First-principles data

Crystal & Space group & Functional & Result \\
\hline
orthorhombic IrVZr & Imma & r²SCAN & interband imaginary permittivity ε″ at 3 eV 20; interband imaginary permittivity ε″ at 5 eV 13 \\
monoclinic TiIn$_2$Cl$_5$ & Cm & HSE06 & calculated smallest direct gap 2.68 eV \\
orthorhombic Sn$_2$La$_3$Ge$_2$ & Immm & r²SCAN & principal component of the electric field gradient at the tin site -18.8 ×10²¹ V/m²; EFG asymmetry (Sn) 0.32; principal component of the electric field gradient at the germanium site -11.2 ×10²¹ V/m²; EFG asymmetry (Ge) 0.05; magnitude of the Ge quadrupole coupling constant 53.0 MHz; highest-frequency Ge NQR line 8.83 MHz \\
monoclinic C$_{12}$H$_{13}$NO$_2$ & P2$_1$ & r²SCAN+rVV10 & bulk modulus 10 GPa \\
rhombohedral Au$_4$PtLa & R3m & r²SCAN & elastic modulus c$_{11}$ 170 GPa; elastic modulus c$_{12}$ 117 GPa; elastic modulus c$_{13}$ 106 GPa; elastic modulus c$_{33}$ 203 GPa; elastic modulus c$_{44}$ 44.8 GPa; elastic modulus c$_{14}$ 13.7 GPa \\
monoclinic PaCe$_2$Li$_3$S$_6$ & C2/m & r²SCAN & magnetization 0.17 T; electron spin polarisation at ε$_F$ 83 % \\
triclinic InNi$_2$GeO$_6$ & P1 & r²SCAN+U & elastic modulus c$_{24}$ 2.6 GPa; elastic modulus c$_{25}$ -18.6 GPa; elastic modulus c$_{26}$ -2.9 GPa; elastic modulus c$_{34}$ 1.9 GPa; elastic modulus c$_{35}$ -6.0 GPa; elastic modulus c$_{36}$ 2.8 GPa \\
tetragonal Sn$_4$RhNi & P4/mmm & r²SCAN & ⟨q$_{Bader}$⟩(Ni) -0.54 e; ⟨q$_{Bader}$⟩(Rh) -0.96 e; ⟨q$_{Bader}$⟩(Sn) 0.38 e \\
HgIBr3 & C2/m & r²SCAN+rVV10 & ⟨q$_{Bader}$⟩(Hg) 0.69 e; ⟨q$_{Bader}$⟩(I) 0.21 e; ⟨q$_{Bader}$⟩(Br) -0.30 e \\
Cs3PbHg2F9 & P-3m1 & r²SCAN shifted to the HSE06 gap & n$_o$(589 nm) 1.74; refractive index for 589 nm light polarised parallel to the c-axis 1.76 \\
tetragonal CuCoGe & P4/nmm & r²SCAN & density of states at the Fermi level 0.31 per eV per atom \\
triclinic C$_{14}$H$_{20}$O$_6$ & P$\bar{1}$ & r²SCAN+rVV10 & effective mass of holes at 7° to the a-axis 1.7 m_0; m$_h$* at 9° from [111] 11 m_0; m$_h$* at 12° from [01$\bar{1}$] 25 m_0 \\